Simulation summary

crystal & space group & case & method & remark & result \\
\hline
ScZrNi4Ga2 & Amm2 & - & DFT-PBEsol & - & density of states within about 0.4 eV of the Fermi energy 0.633 states/eV per atom \\
HfZr4TiN6 & Pm & B substituting for N (next to 2 Ti and 4 Zr), 1 in 12 & r²SCAN+D3(BJ) & - & density of states within about 0.4 eV of the Fermi energy 0.318 states/eV per atom \\
Sr2Pd4SnSb3 & P-4m2 & - & DFT-PBEsol & - & density of states within about 0.4 eV of the Fermi energy 0.477 states/eV per atom \\
Heusler MnCo2Si & - & In at the Co position, 12.5% In-doped & DFT-PBEsol & - & density of states within about 0.4 eV of the Fermi energy 0.471 states/eV per atom; spin polarisation in the vicinity of the Fermi level 4.23 %; total spin magnetic moment of the cell 20.03 Bohr magnetons; largest single-site spin moment (m_max) 3.033 Bohr magnetons \\
TaWRu6 & P4/mmm & neutral Ta-on-W antisite, simulation box of 32 atoms & DFT (r2SCAN) & - & density of states within about 0.4 eV of the Fermi energy 0.993 states/eV per atom \\
Ru4Au5 & I4/mmm & - & DFT (LDA) & - & density of states within about 0.4 eV of the Fermi energy 1.057 states/eV per atom \\
HfPtGe & P31m & Ir substituting for Pt, 1 in 9 & DFT-PBEsol & doubtful: the cells may differ in a second way, such as a distortion that only some of them made, so their differences needn't come from the stated change & density of states within about 0.4 eV of the Fermi energy 0.398 states/eV per atom \\
NpRh2Ge2 & I4/mmm & - & HISS & - & density of states within about 0.4 eV of the Fermi energy 0.306 states/eV per atom; spin polarisation in the vicinity of the Fermi level 5.00 %; largest single-site spin moment (m_max) 3.860 Bohr magnetons \\
Mn3Al4 & I4/mmm & neutral missing Mn atom (8-fold site), simulation box of 35 atoms & SOGGA & - & density of states within about 0.4 eV of the Fermi energy 0.638 states/eV per atom; spin polarisation in the vicinity of the Fermi level -24.82 %; total spin magnetic moment of the cell 2.684 Bohr magnetons; largest single-site spin moment (m_max) 1.273 Bohr magnetons \\
CaAu2GaGe & P4/nmm & neutral missing Ge atom, simulation box of 30 atoms & DFT (LDA) & - & density of states within about 0.4 eV of the Fermi energy 0.423 states/eV per atom \\
HfNiSi2 & P4/nmm & Au substituting for Ni, 1 in 8 & DFT-PBEsol & - & density of states within about 0.4 eV of the Fermi energy 0.589 states/eV per atom \\
Mg2Ir3Zn3 & Amm2 & neutral N interstitial defect, simulation box of 24 atoms & DFT (LDA) & - & density of states within about 0.4 eV of the Fermi energy 0.511 states/eV per atom \\
CrNi14Ga & P4/mmm & neutral missing Ni atom (site 1 of 5), simulation box of 32 atoms & DFT-PBEsol & - & density of states within about 0.4 eV of the Fermi energy 1.381 states/eV per atom; spin polarisation in the vicinity of the Fermi level -30.60 %; total spin magnetic moment of the cell 10.38 Bohr magnetons; largest single-site spin moment (m_max) 0.761 Bohr magnetons \\
MoSi3C4 & Fmm2 & - & DFT (LDA) & - & density of states within about 0.4 eV of the Fermi energy 0.539 states/eV per atom; largest single-site spin moment (m_max) 0.000 Bohr magnetons \\
Ta3WO6 & R3 & Mo at the Ta position (site 3 of 3), on 1 of 12 sublattice sites & DFT (LDA) & - & density of states within about 0.4 eV of the Fermi energy 0.356 states/eV per atom \\
SrSc2In3 & P4/mmm & Ag at the In position (14-fold site), on 1 of 12 sublattice sites & DFT-PBEsol & - & density of states within about 0.4 eV of the Fermi energy 0.708 states/eV per atom \\